Calculated properties

| Crystal | System | Functional | Remark | Result |
|---|---|---|---|---|
| a-SiO$_{2}$ functionalized with OH at 4.1 groups/nm² | O atom (in C6H15O3Si; bonded to C and Si; accepting an H bond from O) of the adsorbed product of the step O-H* + Si(OEt)4 → O-Si(OEt)3* + EtOH, coverage 0.69 × 10¹⁴ cm⁻² | PBEsol ΔSCF on r2SCAN+rVV10 geometries | its lab check passed, but had no case like this; one small patch, and a learned potential made the glass; the surface is metastable, as it has a lower form; the product may have lower forms | core-level O 1s binding energy (from the vacuum level of the adsorbate-free surface, calibrated to one measured line) 538.23 eV; core-level O 1s binding-energy shift (relative to the substrate's own line) 0.07 eV |
| bare α-Al2O3(0001) | O atom (bonded to H and C, and to Al of the surface) of intact adsorbed EtOH, coverage 0.73 per nm² | PBEsol ΔSCF on r2SCAN+rVV10 geometries | - | core-level O 1s binding energy (from the vacuum level of the adsorbate-free surface, calibrated to one measured line) 539.87 eV; core-level O 1s binding-energy shift (relative to the substrate's own line) 4.41 eV |
| hydroxylated ($\bar{1}$11) surface of monoclinic HfO$_{2}$ with 2.3 terminal and 2.3 bridging OH groups per nm² | surface O atom (bonded to H and Hf, and to Zn of the adsorbate; accepting an H bond from O; level with the adsorbate-free surface's top heavy atom) beside intact adsorbed ZnEt2, coverage 0.76 × 10¹⁴ cm⁻² | r2SCAN ΔSCF on r2SCAN+rVV10 geometries | its lab check passed, but had no case like this | core-level O 1s binding energy (from the vacuum level of the adsorbate-free surface, calibrated to one measured line) 536.61 eV; core-level O 1s binding-energy shift (relative to the substrate's own line) 1.40 eV; initial-state part of the O 1s shift (relative to the substrate's own line) 0.38 eV; final-state (screening) part of the O 1s shift (relative to the substrate's own line) 1.02 eV |